Task: estimate the hybrid DFT (HSE06) result for BaZnTe2O7 in Ama2.
Answer: calculated band-gap energy 3.58 eV

Task: estimate the DFT (r2SCAN) result for monoclinic SnSrSiS4 in P2_1/m.
Answer: mean Bader charge on strontium atoms 1.58 e, mean Bader charge on tin atoms 1.18 e, mean Bader charge on silicon atoms 2.70 e and mean Bader charge on sulfur atoms -1.36 e

Task: estimate the r2SCAN with spin–orbit coupling result for Na3Y3TeS8 in R-3m.
Answer: spin-splitting energy ΔE (VB) 0.00 meV, coefficient α of the SOC-induced valence-band spin splitting 0.00 eV Å, conduction-band spin splitting 0.00 meV and SOC-induced spin-splitting parameter α (conduction band) 0.00 eV Å

Q: What does DFT (r2SCAN) give for tetragonal AgCa2Ge in P4/mmm?
A: The mean Bader charge on calcium atoms is 1.34 e, the mean Bader charge on silver atoms is -1.09 e and the mean Bader charge on germanium atoms is -1.60 e.

Q: What does DFT (r2SCAN) give for tetragonal IrRh3Ca2Sb4 in P-4m2?
A: The principal EFG component V_zz at the Ca site is 0.55 ×10²¹ V/m², the EFG asymmetry parameter η at the Ca site is 0.35, the magnitude of the Ca quadrupole coupling constant is 0.540 MHz and the highest-frequency Ca NQR line is 0.114 MHz.

Task: estimate the DFT (r2SCAN) result for cubic InCuCoSc in F-43m.
Answer: imaginary part of the dielectric constant due to interband transitions at 3 eV 9.7 and imaginary part of the dielectric constant due to interband transitions at 5 eV 11

Q: What does DFT (r2SCAN) give for tetragonal GaZn2CaSi in I-4m2?
A: The volume is 18.2 Å3/atom.

Task: estimate the r2SCAN+U result for orthorhombic Fe5CaO7 in Cmcm.
Answer: electron effective mass along the a axis 17 m_e and m_e* along b 22 m_e

Q: What does DFT (r2SCAN) give for La2Rh5Cu2Sb in P4/mbm?
A: The nearest-neighbour bond length d(Rh–Cu) is 2.52 Å, the nearest-neighbour bond length d(La–Cu) is 2.74 Å and the nearest-neighbour bond length d(Rh–Sb) is 2.84 Å.

Q: What does r2SCAN+rVV10 give for cubic Rb3TeF in Pm-3m?
A: The nearest-neighbour bond length d(Rb–F) is 2.73 Å and the nearest-neighbour bond length d(Rb–Te) is 3.87 Å.

Q: What does DFT (r2SCAN) give for tetragonal Au5AgPd4 in P4/mmm?
A: The PDOS(E_F) of palladium 4d orbitals per eV per atom of Pd is 0.40, the PDOS(E_F) of silver 4d orbitals per eV per atom of Ag is 0.036 and the PDOS(E_F) of gold 5d orbitals per eV per atom of Au is 0.15.

Task: estimate the DFT (r2SCAN) result for cubic Zn4HfSc in F-43m.
Answer: number of 3d electrons per scandium atom in filled states 2.2, Sc 3d-band center vs. E_F (occupied states) -1.31 eV, number of 5d electrons per hafnium atom in filled states 3.6, Hf 5d-band center vs. E_F (occupied states) -1.64 eV, number of 3d electrons per zinc atom in filled states 9.9 and Zn 3d-band center vs. E_F (occupied states) -7.39 eV

Q: What does DFT (r2SCAN) give for orthorhombic ZnGeO3 in Amm2?
A: The number of 3d electrons per zinc atom in filled states is 9.9, the barycentre of the filled part of the Zn 3d band referenced to the valence band edge E_v is -4.47 eV, the number of 4s electrons per germanium atom in filled states is 0.5, the barycentre of the filled part of the Ge 4s band referenced to the valence band edge E_v is -8.28 eV, the number of 4p electrons per germanium atom in filled states is 1.0 and the barycentre of the filled part of the Ge 4p band referenced to the valence band edge E_v is -4.99 eV.

Q: What does DFT (r2SCAN) give for cubic Sc3SiC in Pm-3m?
A: The compression modulus is 114 GPa.

Task: estimate the r2SCAN+U result for orthorhombic CoFr2SiO4 in Cmc2_1.
Answer: volume 19.6 Å3/atom

Q: What does hybrid DFT (HSE06) give for rhombohedral CaTl2GeCl6 in R-3?
A: The calculated smallest valence-to-conduction band separation at the same k-point is 4.37 eV, the calculated fundamental gap including spin–orbit effects is 4.19 eV and the calculated lowest direct energy gap with spin–orbit effects is 4.19 eV.

Task: estimate the r2SCAN+rVV10 result for hexagonal CuK4RbAs2 in P6_3/mmc.
Answer: electron band mass 0.25 m_e

Q: What does DFT (r2SCAN) give for monoclinic Pt6B in C2/c?
A: The maximum ρλ over the transport axes is 8.73 ×10⁻¹⁶ Ω m².

Task: estimate the DFT (r2SCAN) result for cubic IrNi4Ti in F-43m.
Answer: Re(ε) at 633 nm 0.08 and ε″(633 nm) 37

Q: What does hybrid DFT (HSE06) give for trigonal IrMnAsO6 in P-31c?
A: The largest magnitude of the magnetisation integrated over one Mn-centred atomic sphere is 4.18 Bohr magnetons and the largest magnitude of the magnetisation integrated over one Ir-centred atomic sphere is 0.79 Bohr magnetons.

Task: estimate the r2SCAN shifted to the HSE06 gap result for trigonal AcTlTeO6 in P-31c.
Answer: photon energy hν at the 1 per micron onset of direct absorption 4.34 eV, calculated E_onset − E_g 0.86 eV, photon energy hν at the 10 per micron onset of direct absorption 4.79 eV, linear absorption coefficient (direct transitions, 589 nm) 0.00 per μm and η_max of an ideal 0.5 μm thick solar cell (direct transitions only) 0.1 %

Task: estimate the DFT (r2SCAN) result for tetragonal Rh5MnSc4 in P4/mmm.
Answer: Mn magnetic moment 4.07 Bohr magnetons

Q: What does DFT (r2SCAN) give for Ag6ZnIn in R-3?
A: The Re(ε) at 633 nm is -19 and the ε″(633 nm) is 13.

Task: estimate the DFT (r2SCAN) result for orthorhombic Sn3GaSr4 in Pmm2.
Answer: number of 5p electrons per tin atom in filled states 3.6 and Sn 5p-band center vs. E_F (occupied states) -1.94 eV